Simulation summary

The reaction [C2H3O2]* + Hf(MeCp)2Me2 → Me* + [C2H3O2]Hf(MeCp)2Me (Hf(MeCp)2Me2 = dimethylbis(methylcyclopentadienyl)hafnium) at a full inhibitor layer of acetic acid (bound by AcOH + OH* → C2H3O2* + H2O; 3.4 per nm²), less one molecule per cell, on amorphous SiO₂ surface bearing 4.1 OH groups per nm² (surface cell area 1.45 nm², p = 10 Pa) was studied in transition-state theory on ωB97M-V//r2SCAN+rVV10 (remark: not checked against measurements; from a constrained structure, not a true saddle; one patch of a glass that a learned potential made; the slab has a lower form; with estimated vibrations), where its log10 of the first-order rate constant for reaction of the adsorbed species, in s⁻¹, at 250 °C equals -1.5.